DFT results

Calculations on a (001) slab of CrNi2 [I4/mmm, No. 139] (5.3 Å slab) with DFT (PBEsol) yield a calculated band gap Eg of 0.0 eV.
Calculations on MnFe7Pd6Ni2 [C2, No. 5] with DFT (PBEsol) yield a calculated band gap Eg of 0.0 eV.
With HSE06 hybrid DFT, we obtain for a (10-10) surface slab of Hf2ZnC (roughly 8 angstroms thick, using the ordered phase's crystallographic axes) a calculated band gap Eg of 0.0 eV.
Calculations on Na2PtO3 [C2/m, No. 12] with r2SCAN meta-GGA yield a calculated band gap Eg of 1.8 eV.